Computed values

1. Cr2GaC (R3m): DFT (LDA) (remark: doubtful: it includes the strain energy of another functional's geometry) ΔEf -0.17 eV/atom
2. TaAl2F8 (C2/m): r2SCAN+rVV10 ΔEf -2.92 eV/atom
3. K2BiRuO6 (Fm-3m): DFT-r2SCAN ΔEf -1.27 eV/atom
4. MgCdO2 (R-3m): RPA@r2SCAN ΔEf -2.10 eV/atom
5. MgSn2ZnTe4 (C2/m): DFT-r2SCAN ΔEf -0.40 eV/atom
6. Co2SbAsSe2 (P21): DFT-r2SCAN ΔEf -0.31 eV/atom
7. Rh4Ni (Immm): DFT-r2SCAN ΔEf 0.04 eV/atom
8. SrAuSn3 (I4mm): SOGGA ΔEf -0.50 eV/atom
9. HgZn3Te2S2 (Cm): AM05 ΔEf -0.39 eV/atom
10. In4Al2As3Sb3 (P3m1): DFT-PBEsol ΔEf -0.11 eV/atom
11. Pb7SnSe8 (Fm-3m): DFT-r2SCAN ΔEf -0.65 eV/atom
12. Mg2ZnCd2O5 (Imm2): MACE-MPA-0 (machine-learned potential) ΔEf -1.86 eV/atom
13. silver indium telluride (AgInTe2) (P-4m2): PBEsol+SOC (remark: doubtful: it includes the strain energy of another functional's geometry) ΔEf -0.20 eV/atom [experiment: AgInTe2 (I-42d): formation enthalpy -123 kJ/mol]
14. InGa2BAs4 (Pmm2): AM05 (remark: doubtful: it includes the strain energy of another functional's geometry) ΔEf -0.05 eV/atom
15. ZrTi2Os3 (P-3m1): DFT (LDA) (remark: doubtful: it includes the strain energy of another functional's geometry) ΔEf -0.61 eV/atom
16. MgCd2Zn3S6 (P3m1): DFT (LDA) ΔEf -0.90 eV/atom
17. CdBe6S7 (R3m): SevenNet-0 (machine-learned potential) ΔEf -0.95 eV/atom
18. PdCuSb2 (P-3m1): DFT-HSE06 ΔEf -0.32 eV/atom
19. YScO3 (Imma): r2SCAN+D3(BJ) ΔEf -3.85 eV/atom
20. SrCaY2Au4Zn4 (C2/m): AM05 (remark: doubtful: it includes the strain energy of another functional's geometry) ΔEf -0.59 eV/atom
21. titanium tritelluride (TiTe3) (Cmcm): rVV10 ΔEf -0.43 eV/atom
22. bismuth antimonide (BiSb) (R3m): DFT-HSE06 ΔEf -0.01 eV/atom
23. Mo8Pd (I4/mmm): DFT-HSE06 ΔEf 0.14 eV/atom
24. La3GeTe2 (P-3m1): DFT-HSE06 (remark: doubtful: it includes the strain energy of another functional's geometry) ΔEf -1.61 eV/atom
25. InAlAsSb (R3m): DFT (LDA) (remark: doubtful: it includes the strain energy of another functional's geometry) ΔEf -0.16 eV/atom
26. GePb2C2Sn (P3m1): DFT (LDA) (remark: doubtful: it includes the strain energy of another functional's geometry) ΔEf 1.02 eV/atom
27. HfPb2GeO8 (Pmmm): DFT-r2SCAN ΔEf -1.79 eV/atom
28. La2NiCuGe2 (P-6m2): DFT-PBEsol ΔEf -0.70 eV/atom
29. Ba2HfZrSi2O10 (P-1): DFT-PBEsol ΔEf -3.20 eV/atom
30. TiRuAl6 (P4/mmm): DFT (LDA) (remark: doubtful: it includes the strain energy of another functional's geometry) ΔEf -0.36 eV/atom
31. TiCu4Al (Cmmm): optB88-vdW ΔEf -0.20 eV/atom
32. Lu4O4HF3 (Pm): DFT-HSE06 ΔEf -3.56 eV/atom